| Compound | System | Functional | Remark | Result |
|---|---|---|---|---|
| methylated a-SiO2 (SiOCH model) with 2.8 Si-CH3 and 1.4 OH per nm² | reaction O-H* + AsH3 → O-AsH2* + H2, A = 1.45 nm², P = 10 Pa | transition-state theory on r²SCAN+rVV10 | this method missed its lab check on sticking probabilities; one patch of a glass that a learned potential made; the slab may have a lower form | log10 of the net rate per site in s⁻¹, ignoring competing reactions (150 °C) -25.9; log10 of the net rate per site in s⁻¹, ignoring competing reactions (250 °C) -20.8; log10 of the net rate per site in s⁻¹, ignoring competing reactions (350 °C) -17.3; log10 of the net rate per site in s⁻¹, ignoring competing reactions (450 °C) -14.8 |
| am-InGaZnO4 | In atom (with a share of the trapped electrons; neighbours O at 2.05, 2.22, 2.31, 2.32 and 2.47 Å; nearest metal In at 2.84 Å; 2.14 Å from the defect) at an O vacancy (charge 0; the missing O was bonded to 3 In and 1 Zn; nearest metals In at 1.3 Å, In at 2.1 Å, Zn at 2.2 Å, In at 2.9 Å and Ga at 3.0 Å) | HSE06 ΔSCF on r²SCAN geometries | not checked against measurements; a learned potential made the glass | core-level In 3d binding-energy shift (relative to its element's mean in the defect-free film) -0.31 eV |
| gaseous [AlCl2(NMe2)]2 | - | PBE0-D3(BJ) | - | dipole moment 1.30 D; HOMO energy -8.56 eV; calculated HOMO-LUMO gap 7.99 eV; zero-point energy 462.3 kJ/mol; standard entropy at 298 K 542 J/(mol K); harmonic wavenumber of the strongest infrared band 597 cm-1 |
| decomposition of adsorbed CCHCCHCO to adsorbed CHCCHC and adsorbed CO on the Ru(0001) surface | - | rev-vdW-DF2 | not checked against measurements | reaction energy (each species adsorbed separately) -0.39 eV |
| ferroelectric orthorhombic HfO2 | H at an interstitial site neighboring H at an interstitial site (H_i–H_i), charge +1, spin 1/2, about C1 symmetry, nucleus: Hf with 7 O at 2.13 to 2.21 Å and 1 H at 2.45 Å, 2.59 Å from the atom with the most spin | DD-PBE0 on HSE06 geometries | this charge is never the stable one; the electron may be partly the host's own | net spin on the atom (in its Voronoi cell) 0.198 electrons |
| the reaction 2 Al(CH3)3(g) + MoO2F2(g) → Mo(s) + 2 AlF(g) + 2 CO(g) + 3 H2(g) + 4 CH3(g) | - | CCSD(T) with measured sublimation enthalpies | - | reaction enthalpy at 298 K 9.19 eV |
| gas-phase reaction Ta(iBu)F4 → TaHF4 + Me2C=CH2 | - | PBE0-D3(BJ) | not checked against measurements | reaction enthalpy at 298 K 130.3 kJ/mol; reaction entropy at 298 K and 1 bar 163 J/(mol K) |
| Si(100)-p(2×2) (clean, buckled dimers) | Cl atom (in Cl2MoO; bonded to Mo; Cl-Mo 2.32 Å) of reacted MoOCl4 (split into Cl2MoO (on Si) and 2 × Cl (on Si)), surface coverage 0.85 nm⁻² | r²SCAN+rVV10 | other products may be lower | height above the adsorbate-free surface's top heavy atom 1.9 Å |